At the r2SCAN meta-GGA level, the (10-13) wurtzite indium(III) antimonide surface [No. 186] shows a γ_surf of 0.48 J m-2.
According to r2SCAN meta-GGA, the (11-20) Zn₁₅CdCu₂₀Mg₃Ca surface [No. 160] has a γ_surf of 1.05 J m-2.
According to r2SCAN meta-GGA, the (112) Zr₃SiO₈ surface [No. 121] has a γ_surf of 1.54 J m-2.
According to r2SCAN meta-GGA, the (001) surface of Ca2PdH4 [Pnma] has a γ_surf of 0.71 J m-2.
At the r2SCAN+rVV10 level, the (10-1) Al₃Y₃La₃LiSe₁₄ surface [No. 1] shows a γ_surf of 0.79 J m-2.
According to r2SCAN meta-GGA, the (001) Pd₆ZrSc surface [No. 123] has a γ_surf of 1.82 J m-2.
According to r2SCAN meta-GGA, the (111) ZnCdI₄ surface [No. 218] (remark: perhaps lowered by a distortion) has a γ_surf of 0.09 J m-2.
At the r2SCAN+rVV10 level, the (0001) SnPTe₃ surface [No. 148] shows a γ_surf of 0.13 J m-2.
At the r2SCAN meta-GGA level, the (023) InTi₃N surface [No. 63] shows a γ_surf of 1.90 J m-2.
At the r2SCAN meta-GGA level, the (112) CuTh₂LaAs₄ surface [No. 122] (remark: may be polar) shows a γ_surf of 1.13 J m-2.
At the r2SCAN meta-GGA level, the (21-30) Sc₄SiB₄S surface [No. 187] shows a γ_surf of 1.60 J m-2.
At the r2SCAN+U level, the (100) surface of Ni2SiO4 [Fd-3m] (remark: may be polar) shows a γ_surf of 2.39 J m-2.